Computed values

## tetragonal Hf3Ge2 (space group No. 127), substitutional rhenium on the germanium site, 1 out of 12
MS-B86bl results
remark: doubtful: it includes the strain energy of another functional's geometry
substitution energy: 2.26 eV

## trigonal Al2Ti3HfC2 (space group No. 156), substitutional zirconium on the titanium site (site 3 of 3), 1 out of 12
DFT (PBEsol) results
substitution energy: 0.26 eV

## Nb3Ni (space group Pm-3n), Co substituting for Ni, 1 in 8
rev-vdW-DF2 results
remark: doubtful: it includes the strain energy of another functional's geometry
substitution energy: 0.04 eV

## rhombohedral Zn2SbNi3O8 (space group No. 166), substitutional gallium on the zinc site, 1 out of 4
r2SCAN meta-GGA results
remark: not the ground state
substitution energy: -1.06 eV